a near-interface O_i at the GaN(11̄00)/SiO₂ interface (0.5 Å into the amorphous SiO2 from interface 1, bonded to 2 Si at charge 0, Fermi level at the VBM of GaN, against O2 molecules) was studied in HSE06 hybrid DFT (remark: one site in one model; the defect moves or rebonds away from this site; not checked against measurements), where its formation energy of the defect with charge q = 0 equals -1.37 eV. An O atom (bonded to 1 Ga and 2 Zn; 3.58 Å from the defect) at an O vacancy (charge +2; the missing O was bonded to 2 Ga and 2 Zn; nearest metals Ga at 1.9 Å, Zn at 2.2 Å, Zn at 2.3 Å, Ga at 3.3 Å and Zn at 3.6 Å) in amorphous Ga-Zn-O with Ga:Zn = 1:1 was studied in HSE06 on r²SCAN geometries (remark: such values missed their lab check; a learned potential made the glass; includes a lasting rearrangement of the glass), where its ¹⁷O quadrupole coupling constant (C_Q) equals 4.76 MHz. Within r2SCAN meta-GGA, interstitial N next to a vacancy of Zr in Zr3Al in Pm-3m (remark: not checked against measurements) is found to have a formation energy relative to the most stable N site in the extreme Zr-rich limit, where a native defect has zero formation energy of 2.39 eV, a formation energy relative to the most stable N site in the extreme Al-rich limit, where a native defect has zero formation energy of 1.96 eV and a formation energy relative to the most stable N site, at the midpoint of the chemical potential range of 2.18 eV. Cr substituting for Al (Cr_{Al}) in Al₇BN₈ in Cm, #8 (an ordered alloy, on the 4b site with 4 N neighbours at a mean 1.90 Å) was studied in r2SCAN meta-GGA, where its QTAIM charge of the Cr atom with the defect in the +3 charge state equals 1.89 e, its QTAIM charge of the Cr atom with the defect in the +2 charge state equals 1.82 e, its QTAIM charge of the Cr atom with the defect in the +1 charge state equals 1.72 e, its QTAIM charge of the Cr atom with the defect in the 0 charge state equals 1.56 e and its QTAIM charge of the Cr atom with the defect in the -1 charge state equals 1.24 e.